AlB3N4 [Imm2], at 4 GPa | GFN1-xTB (tight binding) | mean electron mass: 0.66 electron masses
MnFeP2 [No. 8] | PET-OMat-S (machine-learned potential) | energy of formation: -0.6 eV per atom